Computed values

Q: What does GGA-PBEsol give for FeCoPd in Pmm2 (on the lattice of FeCoNi)?
A: The computed E_gap is 0.00 eV.

Task: estimate the HSE06@PBE result for rhombohedral perovskite KNbO₃.
Answer: computed E_gap 4.00 eV